Calculated properties

r²SCAN+rVV10 gives the reaction [CHO2]* + Ru(tmm)(CO)3 → [CHO2]Ru(tmm)(CO)2* + CO (Ru(tmm)(CO)3 = tricarbonyl(trimethylenemethane)ruthenium) at a full inhibitor layer of HCOOH (bound by HCOOH → CHO2* + ½ H2; 6.7 per nm²), less one molecule per cell, on clean Cu(111) surface (1.48 nm² surface unit cell) (remark: not checked against measurements) a ΔE‡ relative to the separated reactants of 0.79 eV, an activation energy from the adsorbed state of 1.58 eV, a reaction energy before product desorption, relative to the separated reactants of -0.05 eV and an energy of the separated products relative to the separated reactants of 0.97 eV. rev-vdW-DF2//r²SCAN+rVV10 gives the reaction [C4H9S]* + SiH(NMe2)3 → NMe2* + [C4H9S]SiH(NMe2)2 (SiH(NMe2)3 = tris(dimethylamino)silane) at a full inhibitor layer of butanethiol (bound by BuSH → C4H9S* + ½ H2; 5.7 per nm²) on clean Ru(0001) surface (1.57 nm² surface unit cell) (remark: not checked against measurements; from a constrained structure, not a true saddle) a ΔE‡ relative to the separated reactants of 6.13 eV and an activation energy from the adsorbed state of 6.59 eV. r²SCAN+rVV10 gives the reaction CoCp(CO)2 → Co(C5H5)(CO)* + CO (CoCp(CO)2 = dicarbonyl(cyclopentadienyl)cobalt) at a full inhibitor layer of acetic acid (bound by AcOH + OH* → C2H3O2* + H2O; 0.7 per nm²) on methylated amorphous SiO2 (a model of SiOCH), with 2.8 Si-CH3 and 1.4 OH per nm² (1.45 nm² cell) (remark: not checked against measurements; one patch of a glass that a learned potential made; the slab may have a lower form) a ΔE‡ relative to the separated reactants of 1.45 eV, an activation energy from the adsorbed state of 2.17 eV, a TS energy on the inhibited surface relative to that on the uninhibited surface, each at its best site of 0.23 eV, a reaction energy before product desorption, relative to the separated reactants of 1.39 eV and an energy of the separated products relative to the separated reactants of 1.62 eV. r²SCAN+rVV10 predicts that the reaction O-[C4H12NSi]* + Hf(NEtMe)4 → O-Hf(NEtMe)3* + [C4H12NSi]NEtMe (Hf(NEtMe)4 = tetrakis(ethylmethylamido)hafnium) at a full inhibitor layer of bis(dimethylamino)dimethylsilane (bound by SiMe2(NMe2)2 + H* → SiC4H12N* + C2H7N; 1.7 per nm²) on a-HfO2 slab with 6.7 surface OH per nm² (1.19 nm² surface unit cell) (remark: not checked against measurements; a higher saddle may lie on the way; from a constrained structure, not a true saddle; one patch of a glass that a learned potential made; other bonds change too; the true top may be higher) has a ΔE‡ relative to the separated reactants of 0.89 eV. r²SCAN+rVV10 predicts that the reaction Ru(dmbd)(CO)3 → C9H9O3Ru* + H* (by C-H scission, with the H going to the surface's N; Ru(dmbd)(CO)3 = tricarbonyl(2,3-dimethylbutadiene)ruthenium) on uncovered cubic TaN(100) in a distorted form (1.54 nm² surface unit cell) (remark: this method missed its lab check on barriers; a structure isn't fully relaxed; the ideal slab's distortion is peculiar to this cell) has a ΔE‡ relative to the separated reactants of -1.61 eV. optB88-vdW//r²SCAN+rVV10 gives the reaction [C2H6N]* + Ru(EtCp)(NC4H4) → EtCp* + [C2H6N]Ru(NC4H4) (Ru(EtCp)(NC4H4) = (ethylcyclopentadienyl)(pyrrolyl)ruthenium) at a full inhibitor layer of bis(dimethylamino)dimethylsilane (bound by SiMe2(NMe2)2 → SiC4H12N* + C2H6N*; 1.1 per nm²) on bare TiN(100) (1.78 nm² cell) (remark: not checked against measurements; from a constrained structure, not a true saddle) a ΔE‡ relative to the separated reactants of 3.05 eV. rev-vdW-DF2//r²SCAN+rVV10 predicts that the reaction O-H* + Ru(tmm)(CO)3 → O-Ru(CO)3(tmm·H)* (Ru(tmm)(CO)3 = tricarbonyl(trimethylenemethane)ruthenium) at a full inhibitor layer of acetylacetone (enol) (bound by Hacac + OH* → C5H7O2* + H2O; 2.5 per nm²) on disordered RuO2 layer on Ru(0001), with 3.8 OH per nm² (a model of ruthenium's native oxide) (1.57 nm² cell) (remark: not checked against measurements; its electronic state is in doubt; one patch of a glass that a learned potential made) has a ΔE‡ relative to the separated reactants of 1.35 eV, an activation energy from the adsorbed state of 2.18 eV, a TS energy on the inhibited surface relative to that on the uninhibited surface, each at its best site of 1.25 eV and a reaction energy before product desorption, relative to the separated reactants of 0.54 eV. rev-vdW-DF2//r²SCAN+rVV10 predicts that the reaction [C4H9S]* + MoO2(acac)2 → acac* + [C4H9S]MoO2(acac) (MoO2(acac)2 = bis(acetylacetonato)dioxomolybdenum) at a full inhibitor layer of butanethiol (bound by BuSH → C4H9S* + ½ H2; 5.9 per nm²), less one molecule per cell, on bare Mo(110) (1.54 nm² cell) (remark: not checked against measurements; from a constrained structure, not a true saddle; the top may be a constrained point on the way into the layer) has a ΔE‡ relative to the separated reactants of 2.61 eV. RPBE//r²SCAN+rVV10 predicts that the reaction Ru(C6H6)(chd) → Ru(C6H6)* + chd* (Ru(C6H6)(chd) = (benzene)(1,3-cyclohexadiene)ruthenium) on bare C54-TiSi2(001) slab (1.57 nm² surface unit cell) (remark: r2SCAN+rVV10 missed its lab check on barriers; from a constrained structure, not a true saddle; the slab has a lower form) has a ΔE‡ relative to the separated reactants of -0.58 eV. rev-vdW-DF2//r²SCAN+rVV10 gives the reaction O-H* + Ru(tmm)(CO)3 → O-Ru(CO)3(tmm·H)* (Ru(tmm)(CO)3 = tricarbonyl(trimethylenemethane)ruthenium) at a full inhibitor layer of 3-hexyne (bound by hexyne + H* → C6H11*; 2.8 per nm²), less one molecule per cell, on wurtzite CoO(0001) with 5.7 bridging OH per nm² (a model of native cobalt oxide) (1.40 nm² surface unit cell) (remark: not checked against measurements; this method nearly closes the oxide's gap) a ΔE‡ relative to the separated reactants of 0.80 eV, an activation energy from the adsorbed state of 1.27 eV, a TS energy on the inhibited surface relative to that on the uninhibited surface, each at its best site of 0.35 eV and a reaction energy before product desorption, relative to the separated reactants of 0.35 eV. optB88-vdW//r²SCAN+rVV10 gives the reaction [C2H6N]* + AlMe3 → Me* + [C2H6N]AlMe2 (AlMe3 = trimethylaluminium) at a full inhibitor layer of bis(dimethylamino)dimethylsilane (bound by SiMe2(NMe2)2 → SiC4H12N* + C2H6N*; 1.3 per nm²) on clean W(110) surface (1.48 nm² surface unit cell) (remark: not checked against measurements; from a constrained structure, not a true saddle; the top may be a constrained point on the way into the layer) a ΔE‡ relative to the separated reactants of -0.11 eV. r²SCAN+rVV10 predicts that the reaction [C4H9S]* + Hf(NMe2)4 → NMe2* + [C4H9S]Hf(NMe2)3 (Hf(NMe2)4 = tetrakis(dimethylamido)hafnium) at a full inhibitor layer of butanethiol (bound by BuSH + NH2* → C4H9S* + NH3; 3.4 per nm²) on Si(100)-(2×1) surface with one NH2 and one H per dimer and all NH2 groups aligned on one side of the row (1.18 nm² surface unit cell) (remark: not checked against measurements) has a ΔE‡ relative to the separated reactants of 1.49 eV, an activation energy from the adsorbed state of 2.14 eV, a reaction energy before product desorption, relative to the separated reactants of -0.95 eV and an energy of the separated products relative to the separated reactants of -0.01 eV.